With AM05, we obtain for MnNi3Ga2 [P-3m1, no. 164] (120° spiral magnetic order) (remark: doubtful) an energy relative to the solution from a ferromagnetic initial guess of 6.732 meV per Mn atom.
Calculations on TaMnIr6 [P4/mmm] (spins up-up-down) with LDA (remark: doubtful) yield an energy relative to the solution from a ferromagnetic initial guess of 56.28 meV per Mn atom.
Calculations on MnRhAsO [Pmmn, no. 59] (90° spiral magnetic order) with LDA (remark: doubtful) yield an energy relative to the solution from a ferromagnetic initial guess of -51.46 meV per Mn atom.
Calculations on Hf2Mn3Ir [R-3m, no. 166] (↑↑↓ spin order) with LDA (remark: doubtful: it includes the strain energy of another functional's geometry) yield an energy relative to the solution from a ferromagnetic initial guess of 20.00 meV per Mn atom.
Calculations on MnPdP [P-62m, no. 189] (↑↑↓ spin order) with HSE06 (remark: doubtful: the result may owe much to the strain of another method's geometry) yield an energy relative to the solution from a ferromagnetic initial guess of 57.60 meV per Mn atom.
With HSE06, we obtain for MnNiGe [P63/mmc, no. 194] (up-down-up-down spin configuration) (remark: doubtful) an energy relative to the solution from a ferromagnetic initial guess of 150.1 meV per Mn atom.
With PBEsol, we obtain for MnRu2As [P4/mmm, no. 123] (120° spiral magnetic order) (remark: doubtful) an energy relative to the solution from a ferromagnetic initial guess of 57.97 meV per Mn atom.
Calculations on Tl2CuMnCl6 [C2/m, no. 12] (120° spiral magnetic order) with LDA (remark: doubtful) yield an energy relative to the solution from a ferromagnetic initial guess of 72.14 meV per Mn atom.
Calculations on CdMnOS [Pmmn, no. 59] (up-down-up-down spin configuration) with OFR2 (remark: doubtful) yield an energy relative to the solution from a ferromagnetic initial guess of -62.57 meV per Mn atom.
With WC, we obtain for Cu2MnSbS4 [Fmm2, no. 42] (↑↑↓ spin order) (remark: doubtful) an energy relative to the solution from a ferromagnetic initial guess of 45.90 meV per Mn atom.
With HSE06, we obtain for Mn3Ge [Pm-3m] (spins up-up-down) (remark: doubtful: it includes the strain energy of another functional's geometry) an energy relative to the solution from a ferromagnetic initial guess of -250.4 meV per Mn atom.
With r²SCAN, we obtain for Mn2N [P-31m] (spins 120° order) (remark: doubtful) an energy relative to the solution from a ferromagnetic initial guess of -187.0 meV per Mn atom.
Calculations on MnTiVSe4 [Cm] (spins up-down-up-down) with r²SCAN (remark: doubtful: the cells may be in different spin or electronic states, so their differences needn't come from the stated change) yield an energy relative to the solution from a ferromagnetic initial guess of -853.6 meV per Mn atom.
Calculations on MnAl2Ga [P63/mmc] (spins 90° spiral) with LDA (remark: doubtful) yield an energy relative to the solution from a ferromagnetic initial guess of 8.089 meV per Mn atom.
With LDA, we obtain for manganese aluminium boride MAB phase (120° spiral magnetic order) (remark: doubtful) an energy relative to the solution from a ferromagnetic initial guess of -0.001 meV per Mn atom.